Calculated properties

Calculations on MgAgSe2O6 (C2/m) with DFT (PBEsol) yield a density of electronic states g(E) within roughly 0.4 eV on either side of the Fermi level of 0.208 states/eV per atom, a polycrystalline shear modulus in the Voigt-Reuss-Hill approximation of 19.86 GPa, an aggregate Young's modulus Y (VRH) of 52.35 GPa, a Voigt-Reuss-Hill Poisson ratio ν_VRH of 0.318, a polycrystalline P-wave velocity of 4.125 km/s and an aggregate shear-wave velocity VS of 2.129 km/s.

Calculations on ordered Ba0.25Ca0.75Pb2 (#155) with HSE06 hybrid DFT yield a density of electronic states g(E) within roughly 0.4 eV on either side of the Fermi level of 0.381 states/eV per atom.

Calculations on cobalt zinc germanide (Co2ZnGe) (#65) with DFT-LDA yield a density of electronic states g(E) within roughly 0.4 eV on either side of the Fermi level of 0.589 states/eV per atom.

With PBEsol+SOC, we obtain for Zr5VAu2 (P-4m2) (remark: not the ground state) a density of electronic states g(E) within roughly 0.4 eV on either side of the Fermi level of 1.003 states/eV per atom, a maximum spin magnetic moment on a single atom of 1.070 μB and a largest single-atom μ_orb (magnitude) of 0.029 μB.

Calculations on Sb2GaP3 (R3) with SCAN yield a density of electronic states g(E) within roughly 0.4 eV on either side of the Fermi level of 0.328 states/eV per atom.

Calculations on Ba3Pd3Zn3Ga2Si (Cm) with r2SCAN+SOC yield a density of electronic states g(E) within roughly 0.4 eV on either side of the Fermi level of 0.561 states/eV per atom.

Calculations on hexagonal TiB2 with HSE06 hybrid DFT yield a density of electronic states g(E) within roughly 0.4 eV on either side of the Fermi level of 0.117 states/eV per atom.

With revTPSS, we obtain for CaY2Al9 intermetallic (#166) a density of electronic states g(E) within roughly 0.4 eV on either side of the Fermi level of 0.471 states/eV per atom.

With TM, we obtain for Al3InNPAs2 (Amm2) a density of electronic states g(E) within roughly 0.4 eV on either side of the Fermi level of 0.158 states/eV per atom.

Calculations on LiCa3Ru2Ga6 intermetallic (#160) with DFT (PBEsol) yield a density of electronic states g(E) within roughly 0.4 eV on either side of the Fermi level of 0.571 states/eV per atom, a polycrystalline shear modulus in the Voigt-Reuss-Hill approximation of 48.31 GPa, an aggregate Young's modulus Y (VRH) of 121.7 GPa, a Γ-point frequency of the computational cell's topmost phonon branch of 331.8 1/cm, a mixing enthalpy with respect to R-3m Ca2RuGa3 and R-3m Li2RuGa3 of 7.099 meV atom⁻¹ and a Voigt-Reuss-Hill Poisson ratio ν_VRH of 0.259.

With BLYP+SOC, we obtain for Rh6ZnGaSn4 intermetallic (#191) (on the lattice of Co6ZnGaSn4) a density of electronic states g(E) within roughly 0.4 eV on either side of the Fermi level of 0.563 states/eV per atom.

With r2SCAN meta-GGA, we obtain for SrCa3Pt6Cu2 intermetallic (#160) a density of electronic states g(E) within roughly 0.4 eV on either side of the Fermi level of 0.452 states/eV per atom, a Γ-point frequency of the computational cell's topmost phonon branch of 236.1 1/cm and a mixing enthalpy with respect to R-3m Ca2Pt3Cu and R-3m Sr2Pt3Cu of 4.948 meV atom⁻¹.

Calculations on Hf3TaS6TeSe (#8) with DFT-LDA yield a density of electronic states g(E) within roughly 0.4 eV on either side of the Fermi level of 0.349 states/eV per atom.

With DFT (PBEsol), we obtain for ScTeSe (#8) a density of electronic states g(E) within roughly 0.4 eV on either side of the Fermi level of 0.193 states/eV per atom, a Γ-point frequency of the computational cell's topmost phonon branch of 277.6 1/cm and a mixing enthalpy with respect to C2/m ScSe2 and C2/m ScTe2 of 26.15 meV atom⁻¹.

Calculations on LaSc2In3 intermetallic (#123) with vdW-DF-cx yield a density of electronic states g(E) within roughly 0.4 eV on either side of the Fermi level of 0.805 states/eV per atom.

Calculations on Rh2PdAuNi4Ge4 (#107) with SCAN yield a density of electronic states g(E) within roughly 0.4 eV on either side of the Fermi level of 0.308 states/eV per atom.

Calculations on titanium oxide (Ti3O) (#167) with r2SCAN+D3(BJ)-ATM yield a density of electronic states g(E) within roughly 0.4 eV on either side of the Fermi level of 0.664 states/eV per atom.

With DFT (PBEsol), we obtain for NiPt2Au9 intermetallic (#12) a density of electronic states g(E) within roughly 0.4 eV on either side of the Fermi level of 0.533 states/eV per atom, a polycrystalline shear modulus in the Voigt-Reuss-Hill approximation of 34.50 GPa, an aggregate Young's modulus Y (VRH) of 97.72 GPa, a Γ-point frequency of the computational cell's topmost phonon branch of 185.0 1/cm, a mixing enthalpy with respect to R-3m PtAu3 and R-3m NiAu3 of 2.206 meV atom⁻¹ and a Voigt-Reuss-Hill Poisson ratio ν_VRH of 0.416.

With HSE06 hybrid DFT, we obtain for ZrTi2CuIn2 intermetallic (#139) a density of electronic states g(E) within roughly 0.4 eV on either side of the Fermi level of 0.620 states/eV per atom.

Calculations on ReSn4 intermetallic (#139) with LDA+SOC yield a density of electronic states g(E) within roughly 0.4 eV on either side of the Fermi level of 0.494 states/eV per atom.

With DFT (PBEsol), we obtain for AgCr4NiTe8 (F-43m) a density of electronic states g(E) within roughly 0.4 eV on either side of the Fermi level of 0.470 states/eV per atom, a spin polarization P close to the Fermi level of 30.16 %, a polycrystalline shear modulus in the Voigt-Reuss-Hill approximation of 19.52 GPa, an aggregate Young's modulus Y (VRH) of 53.39 GPa, a C11 of 95.94 GPa and a C12 of 52.79 GPa.

With DFT (PBEsol), we obtain for Sn7Ge3PbSi (P3m1) (at 3 GPa) a density of electronic states g(E) within roughly 0.4 eV on either side of the Fermi level of 0.099 states/eV per atom.

With r2SCAN+rVV10, we obtain for ordered Sn0.75Ge0.25Te (#156) a density of electronic states g(E) within roughly 0.4 eV on either side of the Fermi level of 0.121 states/eV per atom, a Γ-point frequency of the computational cell's topmost phonon branch of 185.9 1/cm and a mixing enthalpy with respect to P3m1 GeTe and P3m1 SnTe of 5.581 meV atom⁻¹.

Calculations on SrCu3Ag2 intermetallic (#44) with WC yield a density of electronic states g(E) within roughly 0.4 eV on either side of the Fermi level of 0.417 states/eV per atom, a Γ-point frequency of the computational cell's topmost phonon branch of 279.8 1/cm and a mixing enthalpy with respect to F-43m SrAg5 and F-43m SrCu5 of 79.28 meV atom⁻¹.

With DFT (PBEsol), we obtain for tantalum titanium carbide (TaTi5C6) (#164) a density of electronic states g(E) within roughly 0.4 eV on either side of the Fermi level of 0.216 states/eV per atom.

Calculations on Sc2Co4BCSi2 (#38) with BEEF-vdW yield a density of electronic states g(E) within roughly 0.4 eV on either side of the Fermi level of 0.528 states/eV per atom and a mixing enthalpy with respect to I4mm ScCo2BSi and I4mm ScCo2CSi of -4.837 meV atom⁻¹.

Calculations on Mg3Pd3Zn2 intermetallic (#71) with rev-vdW-DF2 yield a density of electronic states g(E) within roughly 0.4 eV on either side of the Fermi level of 0.266 states/eV per atom.

Calculations on Ca2SnBi intermetallic (#123) with DFT (PBEsol) yield a density of electronic states g(E) within roughly 0.4 eV on either side of the Fermi level of 0.447 states/eV per atom.

With DFT (PBEsol), we obtain for Sr2MoH2 (Fmmm) a density of electronic states g(E) within roughly 0.4 eV on either side of the Fermi level of 0.657 states/eV per atom, a spin polarization P close to the Fermi level of -62.28 % and a Γ-point frequency of the computational cell's topmost phonon branch of 992.0 1/cm.

With DFT-LDA, we obtain for TiAuGa2 (P4/mmm) a density of electronic states g(E) within roughly 0.4 eV on either side of the Fermi level of 0.483 states/eV per atom.

Calculations on barium calcium niobium boride (BaCaNb2B8) (#71) with BEEF-vdW yield a density of electronic states g(E) within roughly 0.4 eV on either side of the Fermi level of 0.275 states/eV per atom.

Calculations on Ir4Pd intermetallic (#87) with HSE06 hybrid DFT yield a density of electronic states g(E) within roughly 0.4 eV on either side of the Fermi level of 0.828 states/eV per atom and a Γ-point frequency of the computational cell's topmost phonon branch of 218.2 1/cm.